DFT results

Crystal & Space group & experimental value & Theory & Result \\
\hline
hexagonal Ta$_2$Co$_3$Ru & #194 & - & DFT-r2SCAN & highest spin moment in any atom-centred sphere 1.51 μB; energy change from the most favourable altermagnetic order to the most favourable competing order -62 meV per magnetic atom \\
cubic Ce$_2$MnO$_4$ & #227 & - & r2SCAN+U & highest spin moment in any atom-centred sphere 4.25 μB; average spin splitting in the highest 1 eV of occupied states 0.050 eV; average spin splitting within 1 eV above the conduction band minimum 0.052 eV; energy change from the most favourable altermagnetic order to the most favourable competing order 0.3 meV per magnetic atom \\
tetragonal FePt$_5$P & #123 & - & DFT-r2SCAN & highest spin moment in any atom-centred sphere 3.69 μB \\
ScHfFe2 & P4/mmm & - & DFT-r2SCAN & highest spin moment in any atom-centred sphere 2.12 μB \\
orthorhombic URhSi & #62 & ordered moment 0.5 μB (for U) & DFT-r2SCAN & highest spin moment in any atom-centred sphere 2.23 μB; average spin splitting in the highest 1 eV of occupied states 0.030 eV; average spin splitting within 1 eV above the conduction band minimum 0.050 eV; largest transport spin polarization 10 %; energy change from the most favourable altermagnetic order to the most favourable competing order -0.4 meV per magnetic atom \\
monoclinic CsMn$_3$O$_6$ & #5 & - & r2SCAN+U & highest spin moment in any atom-centred sphere 3.36 μB \\
monoclinic RbAg$_2$F$_5$ & #15 & - & DFT-r2SCAN & highest spin moment in any atom-centred sphere 0.44 μB; average spin splitting in the highest 1 eV of occupied states 0.039 eV; average spin splitting within 1 eV above the conduction band minimum 0.089 eV; energy change from the most favourable altermagnetic order to the most favourable competing order 2.2 meV per magnetic atom \\
monoclinic MnGa$_2$Br$_6$Cl$_2$ & #12 & - & r2SCAN+U+rVV10 & highest spin moment in any atom-centred sphere 4.51 μB \\
orthorhombic Ca$_3$MnO$_4$ & #47 & - & r2SCAN+U & highest spin moment in any atom-centred sphere 4.33 μB \\
tetragonal VSn$_2$ & #140 & - & DFT-r2SCAN & highest spin moment in any atom-centred sphere 2.07 μB \\
tetragonal LaAg$_2$PuO$_2$Se$_2$ & #99 & - & DFT-r2SCAN & highest spin moment in any atom-centred sphere 4.37 μB \\
rhombohedral Zr$_2$Mo$_3$Cr & #166 & - & DFT-r2SCAN & highest spin moment in any atom-centred sphere 2.31 μB \\